Simulation summary

| formula | space group | method | result |
|---|---|---|---|
| ordered Ga0.7Al0.3 | P-1 | r²SCAN | electrons per atom (filled shells, Ga 4s) 1.2; band centre from the Fermi level (filled shells, Ga 4s) -5.67 eV; electrons per atom (filled shells, Ga 4p) 1.9; band centre from the Fermi level (filled shells, Ga 4p) -4.16 eV; electrons per atom (filled shells, Al 3p) 1.9; band centre from the Fermi level (filled shells, Al 3p) -4.76 eV |
| RbPuTe2 (rubidium plutonium telluride) | R-3m | r2SCAN+rVV10 | mean Bader basin volume (Rb) 30.0 Å³; mean Bader basin volume (Pu) 23.7 Å³; mean Bader basin volume (Te) 50.3 Å³ |